Ni2YGe2 (I4/mmm) by PBEsol (remark: not checked against measurements) → square of the intraband plasma energy along the a axis 18.7 eV², squared Drude plasma frequency (ħω_p)² along c 32.0 eV²
polar orthorhombic (Pca21) HfO2 with La on 12.5% of the cation sites and W on 6.25% of the cation sites, stress-free, one quasi-random Hf26La4W2O64 cell, uniform polarization reversal with the polar and spacer layers swapping roles by r²SCAN+rVV10 → average relative displacement of anions and cations on polarization reversal 0.498 angstrom, Z* of an anion averaged over its travel -1.96 e
wurtzite beryllium monoxide (P63mc), defect pair of H in an interstitial position and H in an interstitial position (H_i–H_i), charge 0 by r2SCAN → average net Bader charge of 3 beryllium atoms at a distance of 1.7 Å from the defect centre 1.73 e, average net Bader charge of 6 oxygen atoms at a distance of 2.0 Å from the defect centre -1.71 e, average net Bader charge of 3 beryllium atoms at a distance of 2.3 Å from the defect centre 1.72 e, average net Bader charge of 2 beryllium atoms at a distance of 3.2 Å from the defect centre 1.72 e
polar o-HfO2 with 6.25% of the cations replaced by Sr and 3.12% of the O sites left vacant as compensation, (111) film at 0% biaxial strain, one quasi-random Hf30Sr2O62 cell, single domain, axis 1 the long one and 3 along the polarization as counted from fluorite by PBEsol (remark: not checked against measurements) → piezoelectric strain coefficient d33,f of a clamped thin film, normal to the film plane -3.10 pm/V
the reaction H2* → 2 H* on Mo(110) precovered with 10.7 H per nm², 1.12 nm² cell by harmonic transition-state theory on RPBE//rev-vdW-DF2 (remark: it may split as it lands) → log10 of the forward rate constant in s⁻¹ at 200 °C 13.0, log10 of the forward rate constant in s⁻¹ at 300 °C 13.0, log10 of the forward rate constant in s⁻¹ at 400 °C 13.0
bare monoclinic HfO2(-111) substrate, ordered monolayer of the carboxylic acid C12H22O2 (R-COOH → RCOO* + H*, R = undec-10-enyl, H* on a surface anion), 2.29 molecules per nm², 1 per cell by rev-vdW-DF2 (remark: this kind of calculation missed its lab check) → monolayer thickness (top atom of the uncoated surface to top atom of the molecules, excluding H) 6.8 angstrom
wurtzite AlN doped with 16.7% Sc on the cation sites, (0001) film at +1% biaxial strain, one quasi-random Al40Sc8N48 cell by r²SCAN+rVV10 (remark: not checked against measurements) → a-axis length 3.212 angstrom, lattice constant c 4.951 angstrom
an O vacancy holding one H in amorphous In-Ga-Zn oxide (In:Ga:Zn = 2:3:1), mean over sites by r2SCAN (remark: a learned potential made the glass; not checked against measurements; the RPA puts such levels lower in energy; some of its traps are shallow in r2SCAN, and may ionise in a larger cell) → charge-state transition level (+1/-1) under the CBM -0.79 eV, E_CBM − ε(+1/-1), with any energy-lowering hop made in each charge state -0.86 eV